First-principles data

When Sr4LaAsSe4 [I4/m, tetragonal] is calculated with r2SCAN+rVV10, the E_f is -2.23 eV/atom. When Sr2SiS4 [P21/m, monoclinic] is calculated with r2SCAN+rVV10, the E_f is -1.84 eV/atom. When Sc3B4Br [R-3m, rhombohedral] is calculated with DFT (r2SCAN), the E_f is -0.94 eV/atom. We ran r2SCAN+rVV10 on InGaS2 [Cmc21, orthorhombic] and found that its E_f is -0.72 eV/atom. When Cs2TaVN4 [I-4, tetragonal] is calculated with r2SCAN+rVV10, the E_f is -1.09 eV/atom. When Pd4Sn [I4/m] is calculated with DFT (r2SCAN), the E_f is -0.41 eV/atom. When Ba3CrNb32O56 [Pm, monoclinic] is calculated with DFT (r2SCAN), the E_f is -2.72 eV/atom. When CoPt2Cu [P4/mmm, tetragonal] is calculated with DFT (r2SCAN), the E_f is -0.15 eV/atom.